Q: What does r2SCAN give for a Ge dangling bond (backed by two Ge and one O) with added OH near the interface of Al2O3 on Ge(001) (0.8 Å deep in Ge, interface 1, top Al2O3/Ge(001) interface) (remark: one site in one model; shallow levels aren't counted; a lower structure may be missing; the passivant also bonds to other atoms)?
A: The defect charge stable across the Ge bandgap is 0.00 e.

Q: What does HISS give for a Ge dangling bond (backed by two Ge and one O) with added OH near the interface of SiO2 on Ge(001) (0.6 Å deep in Ge, measured from interface 1) (remark: one site in one model; shallow levels aren't counted; a lower structure may be missing)?
A: The defect charge stable across the Ge bandgap is 0.00 e.

Task: estimate the r2SCAN result for vacant O site near the junction of GeO2 with the (001) surface of Ge (depth 0.8 Å in Ge (interface 2), site coordinated by 2 Ge) (remark: one site in one model; shallow levels aren't counted).
Answer: defect charge stable across the Ge bandgap 0.00 e

Q: What does r2SCAN give for a Ge dangling bond (backed by two Ge and one O) with added OH near the interface of HfO2 on Ge(001) (0.3 Å into the Ge from interface 2, the lower (001) face of Ge against HfO2) (remark: one site in one model; shallow levels aren't counted; a lower structure may be missing; the passivant also bonds to other atoms; includes a wider rearrangement of the stack)?
A: The defect charge stable across the Ge bandgap is 0.00 e.

Q: What does TASK give for interstitial H near the interface of pseudomorphic Ge on Si(001) (2.7 Å into the Si from interface 1, bonded to 1 Ge + 1 Si at charge +1, bonded to 1 Si at charge -1) (remark: one site in one model; shallow levels aren't counted)?
A: The defect charge stable across the Ge bandgap is -1 e.